DFT results

compound, symmetry, case, method, theoretical Eg (direct) [eV]
HfGeO4 (hafnium germanate), C222_1, -, DFT-LDA, 4.493
Ag3TaS3Se, R3m, -, r2SCAN meta-GGA, 2.510
Be2Zn3S4Se, I-4m2, -, r2SCAN meta-GGA, 3.345
Al3BP3As, Pmm2, "+1.5% biaxial strain in the (001) plane, other dimensions held", DD-RSH-CAM, 1.637